Simulation summary

r2SCAN-D4//ωB97X-D3(BJ) predicts that gaseous C(OH)2 (name: dihydroxocarbon) (remark: not checked against measurements) has a first vertical ionization energy of 9.44 eV, an adiabatic ionization energy of 8.68 eV, an adiabatic EA (anion relaxes to weakly associated fragments) of 1.80 eV and an E(neutral) − E(anion) at the optimised anion geometry (weakly bound fragments) of 1.28 eV.
ωB97M-V//ωB97X-D3(BJ) predicts that gaseous Pt(CO)2(NCMe) (name: (acetonitrile)dicarbonylplatinum) (remark: not checked against measurements) has a first vertical ionization energy of 8.04 eV, an adiabatic ionization energy of 7.10 eV, an adiabatic EA (anion relaxes to weakly associated fragments) of 0.94 eV and an E(neutral) − E(anion) at the optimised anion geometry (weakly bound fragments) of 1.39 eV.
r2SCAN-D4//ωB97X-D3(BJ) predicts that gaseous iPrNH2 (name: isopropylamine) (remark: this method's mean absolute error is over its lab check's limit) has a first vertical ionization energy of 9.12 eV.
r2SCAN-D4//ωB97X-D3(BJ) gives gaseous Sr(C5Me5)2 (name: bis(pentamethylcyclopentadienyl)strontium) (remark: not checked against measurements) a first vertical ionization energy of 6.15 eV, an adiabatic ionization energy of 6.17 eV and an E(neutral) − E(anion) with both at the neutral equilibrium geometry of 0.23 eV.
CCSD(T)//ωB97X-D3(BJ) predicts that gaseous BH2(NHMe) (name: (methylamino)borane) has a first vertical ionization energy of 10.38 eV.
CCSD(T)//ωB97X-D3(BJ) gives gaseous SiF2(NCO) (name: difluoro(isocyanato)silicon) (remark: not checked against measurements) a first vertical ionization energy of 9.77 eV, an adiabatic ionization energy of 8.25 eV, an E(neutral) − E(anion) with both at the neutral equilibrium geometry of 1.69 eV, an adiabatic EA of 2.60 eV and an anion vertical detachment energy of 3.53 eV.
B2GP-PLYP-D3(BJ)//ωB97X-D3(BJ) gives gaseous SiHFClBr (name: bromochlorofluorosilane) a first vertical ionization energy of 11.41 eV and an adiabatic ionization energy of 10.95 eV.
r2SCAN-D4//ωB97X-D3(BJ) gives gaseous BCl2(OMe) (name: dichloro(methoxy)borane) (remark: not checked against measurements) a first vertical ionization energy of 10.86 eV and an adiabatic ionization energy of 10.69 eV.
CCSD(T)//ωB97X-D3(BJ) gives gaseous SiEtF (name: ethylfluorosilicon) (remark: not checked against measurements) a first vertical ionization energy of 8.94 eV, an adiabatic ionization energy of 8.60 eV, an E(neutral) − E(anion) with both at the neutral equilibrium geometry of 0.29 eV and an anion vertical detachment energy of 0.57 eV.
CCSD(T)//ωB97X-D3(BJ) gives gaseous InH(OMe)2 (name: hydridodimethoxoindium) (remark: not checked against measurements) a first vertical ionization energy of 9.76 eV, a first adiabatic ionization energy (cation relaxes to a rearranged structure) of 8.32 eV, an adiabatic EA of 1.00 eV and an anion vertical detachment energy of 1.96 eV.
B2GP-PLYP-D3(BJ)//ωB97X-D3(BJ) predicts that gaseous HfOF (name: fluorooxohafnium) (remark: not checked against measurements) has a first vertical ionization energy of 7.86 eV, an adiabatic ionization energy of 7.79 eV, an E(neutral) − E(anion) with both at the neutral equilibrium geometry of 1.77 eV, an adiabatic EA of 1.82 eV and an anion vertical detachment energy of 1.87 eV.
r2SCAN-D4//ωB97X-D3(BJ) predicts that gaseous AgBr (name: silver monobromide) (remark: includes a large, rough spin-orbit shift) has a first vertical ionization energy of 9.43 eV.